Computed values

We ran r2SCAN-L on Ag3CaSrBaO6 (Cm, no. 8) (remark: doubtful: the cell and its end members may not have kept one structure) and found that its mixing enthalpy with respect to C2/m BaSr2Ag3O6 and C2/m BaCa2Ag3O6 is 0.999 meV per atom.